Calculated properties

isolated neutral Li–Mg atom pair, lowest-energy electronic solution found, vs. two non-interacting atoms | scalar-relativistic CCSD(T) (remark: not checked against measurements) | pair potential V(r) at r = 0.6 Å: 85.86 eV | pair potential V(r) at r = 0.7 Å: 52.66 eV | pair potential V(r) at r = 0.8 Å: 33.56 eV | pair potential V(r) at r = 0.9 Å: 22.42 eV | pair potential V(r) at r = 1 Å: 15.75 eV | pair potential V(r) at r = 1.1 Å: 11.61 eV
amorphous In-Ga-Zn oxide (In:Ga:Zn = 1:1:2), O atom (neighbours Ga at 1.81 Å (which has 3 O), Zn at 1.94 Å (4 O), Zn at 1.96 Å (4 O); 3.23 Å from the defect) at an O vacancy (charge +1; the missing O was bonded to 1 In, 1 Ga and 2 Zn; nearest metals Ga at 1.9 Å, Zn at 1.9 Å, In at 2.1 Å, Zn at 2.4 Å and In at 3.3 Å) | HSE06 on r2SCAN geometries (remark: not checked against measurements; a learned potential made the glass; it may ionize in a larger cell; this form is never the stable one in HSE06) | ¹⁷O isotropic hyperfine coupling constant: -23.5 MHz | ¹⁷O hyperfine principal value (smallest in magnitude): -11.0 MHz | ¹⁷O hyperfine tensor eigenvalue of second-largest magnitude: -11.1 MHz | ¹⁷O hyperfine principal value (largest in magnitude): -48.4 MHz
isolated neutral S–Hf atom pair, energetically lowest electronic state obtained | scalar-relativistic r2SCAN | energy of the second-lowest electron configuration found relative to the lowest at r = 0.25 Å: 0.05 eV | energy of the second-lowest electron configuration found relative to the lowest at r = 0.9 Å: 0.40 eV | energy of the second-lowest electron configuration found relative to the lowest at r = 1 Å: 0.05 eV | energy of the second-lowest electron configuration found relative to the lowest at r = 1.1 Å: 0.65 eV | energy of the second-lowest electron configuration found relative to the lowest at r = 1.2 Å: 0.12 eV | energy of the second-lowest electron configuration found relative to the lowest at r = 1.3 Å: 0.04 eV
gas-phase reaction RuO4 + Si(NH2)(OSiH3)3 → RuO3(NHSi(OSiH3)3)(OH), second reactant: a molecular model of an amino group on oxide; surface modeled: silicon oxynitride | transition-state theory with Eckart tunneling on r2SCAN-D4//ωB97X-D3(BJ) (remark: not checked against measurements; spin-contaminated; part of the path wasn't followed, so the barrier may be higher) | log10 k at 100 °C (high-pressure limit, k in cm³ molecule⁻¹ s⁻¹): -29.8 | log10 k at 200 °C (high-pressure limit, k in cm³ molecule⁻¹ s⁻¹): -26.9 | log10 k at 300 °C (high-pressure limit, k in cm³ molecule⁻¹ s⁻¹): -24.9 | log10 k at 400 °C (high-pressure limit, k in cm³ molecule⁻¹ s⁻¹): -23.4
clean W(110) surface, reaction Mo(cht)(CO)3 → C10H7MoO3* + H* (by C-H scission; Mo(cht)(CO)3 = tricarbonyl(cycloheptatriene)molybdenum) at a full inhibitor layer of bis(dimethylamino)dimethylsilane (bound by SiMe2(NMe2)2 → SiC4H12N* + C2H6N*; 1.3 per nm²), 1.48 nm² supercell, gas pressure 10 Pa | transition-state theory on optB88-vdW//r2SCAN+rVV10 (remark: not checked against measurements; from a constrained structure, not a true saddle; the inhibitors move aside, over an unknown barrier; the top may be a constrained point on the way into the layer; with estimated vibrations) | log10 of the net rate per site in s⁻¹ at 150 °C, ignoring competing reactions: -13.7 | log10 of the net rate per site in s⁻¹ at 250 °C, ignoring competing reactions: -12.1 | log10 of the net rate per site in s⁻¹ at 350 °C, ignoring competing reactions: -10.9
Ca3Ni7B2 (calcium nickel boride) [R-3m, rhombohedral], r²SCAN geometry | r2SCAN + Boltzmann transport with a constant relaxation time (remark: this method missed its lab check on Hall coefficients for a constant mean free path; so anisotropic that a polycrystal's value can lie far from the mean) | initial slope dρ_H/dB of the ordinary Hall resistivity for B ∥ a at 295 K (negative if electron-like): -10.2 ×10⁻¹⁰ m³/C | weak-field ordinary Hall constant at 295 K for a c-axis field (positive if hole-like): 5.72 ×10⁻¹⁰ m³/C | direction-averaged ordinary low-field Hall coefficient R_H at 295 K (negative for electrons): -4.88 ×10⁻¹⁰ m³/C
gas-phase reaction CoCp(CO)2 + Si(OH)4 → Co(OSi(OH)3)(CO)2 + CpH, second reactant: a molecular model of a silanol, in a model with no Si-H; surface modeled: silica | ωB97X-D3(BJ) (remark: the new group bends back onto the metal, which a surface may not allow) | length of the newly formed Co–O bond in the first product: 1.90 Å | Mayer bond order of the first product's new cobalt–oxygen bond: 0.61 | Hirshfeld atomic charge of cobalt in product 1: 0.20 e
the reaction Co(iPr-amd)2* + O* → Co(iPr-amd)* + CH3CH(CH3)NC(CH3)(O)NCH(CH3)CH3* on Co(0001), iPr-amd: N,N'-diisopropylacetamidinate | rev-vdW-DF2 (remark: this method puts whole depositions too far uphill) | ΔE_r (each adsorbed species calculated separately): 0.93 eV
gaseous RhBr2, name: rhodium dibromide | PBE0-D3(BJ)//ωB97X-D3(BJ) (remark: not checked against measurements; a ground state's spin is unsure) | IE_ad: 9.54 eV
Rh(CO)(ads) on Rh(111) | RPBE//rev-vdW-DF2 (remark: the same calculation in rev-vdW-DF2 missed its lab check) | formation energy relative to Rh(s), CH4(g), H2O(g) and H2(g): 2.25 eV
aqueous conversion of [Ca(NH3)(H2O)7]²⁺ (square antiprismatic, singlet) to [Ca(NH3)(H2O)6]²⁺ (capped octahedral, singlet), mass-balanced with liquid-phase water | ωB97M-V/SMD//B3LYP-D4 with no outer waters (remark: not checked against measurements) | standard free energy change ΔG° at 25 °C: 3.6 kJ/mol
stack of α-In2Se3-type Ga2Se3 (fourfold side down), α-In2Se3-type Ga2Se3 (fourfold side up) and α-In2Se3-type Ga2Se3 (fourfold side down) (bottom to top) in AbBcA BcAaB AbBcA stacking, sites labeled bottom to top, uppercase for anions and lowercase for cations | HSE06 on r2SCAN+rVV10 geometries (remark: not checked against measurements) | CBM weight on layer 2 from the bottom: 45 % | CBM weight on layer 3 from the bottom: 37 %